Simulation summary

compound	system	theory	remark	Y 3d binding energy minus that of yttrium substituting for hafnium in charge state -1 [eV]
hafnon (HfO4Si)	yttrium-phosphorus pair (Y_Hf–P_Si), charge 0, atom: Y with 8 O at 2.22 to 2.43 Å, part of the defect	PBEsol ΔSCF on r²SCAN geometries	such values missed their lab check, which had only other elements	0.47